DFT results

Crystal & Symmetry & Case & Method & Result & measured \\
\hline
YRh$_{5}$ & P6/mmm & (11-22) surface & r²SCAN & γ$_{surf}$ 2.04 J/m^2 & - \\
BiTa$_{2}$O$_{6}$F & Imma & - & r²SCAN & heat of formation -2.70 eV per atom & - \\
Mg$_{4}$PdCu & I422 & - & r²SCAN & magnetic moment per atom 0.00 Bohr magnetons per atom & - \\
ordered CdTe$_{0.25}$Se$_{0.5}$S$_{0.25}$ & I-42m & (102) surface & r²SCAN+rVV10 & γ$_{surf}$ 0.46 J/m^2 & - \\
Mg$_{3}$P$_{2}$ & P4$_{2}$/nmc & - & r²SCAN+rVV10 & a-axis lattice thermal conductivity at 300 K (r2SCAN, phonon BTE) 5.08 W m⁻¹ K⁻¹; κ$_{L}$ along b at 300 K (r2SCAN, phonon BTE) 5.08 W m⁻¹ K⁻¹; c-axis lattice thermal conductivity at 300 K from the Boltzmann transport equation with r2SCAN 4.81 W m⁻¹ K⁻¹; MFP below which phonons contribute 50% of κ$_{lat}$ at 300 K (r²SCAN, BTE) 64.2 nm; isotropic average of the lattice thermal conductivity tensor at 300 K without isotopic disorder (phonon Boltzmann equation, r2SCAN meta-GGA) 5.04 W m⁻¹ K⁻¹; four-phonon scattering rate of heat-carrying phonons normalized to their total rate at 300 K (Boltzmann equation, r2SCAN functional) 4.8 % & - \\
CaCuGa$_{4}$ & Cmcm & element: Ga & r²SCAN, harmonic & r2SCAN rms vibrational amplitude of Ga per Cartesian direction at 298 K 0.112 Å & - \\
Y2MgS3 & P-3m1 & - & r²SCAN & r2SCAN electron-phonon resistivity at 300 K in the lowest-resistivity direction, including any SOC correction 37.89 μΩ-cm & - \\
layered LiCoO2 & R-3m & - & r²SCAN+U & theoretical density 5.10 g/cm³; decomposition energy ΔE$_{d}$ (compound minus competing phases) -58 meV per atom & density 5.1 g/cm³ (α-NaFeO2 type, theoretical (X-ray) density) \\
PdO$_{2}$ & P4$_{2}$/mnm & (110) surface & r²SCAN & γ$_{surf}$ 0.96 J/m^2 & - \\
AlGe & F-43m & - & r²SCAN & calculated electronic band gap 0.00 eV & - \\
Hf$_{3}$ZrN$_{3}$ & I-43m & - & r²SCAN & shear modulus μ 113 GPa; Young modulus 290 GPa & - \\
Ti4Rh3 & R-3 & - & r²SCAN, from the Fermi surface & average Drude plasma frequency 2.88 eV & - \\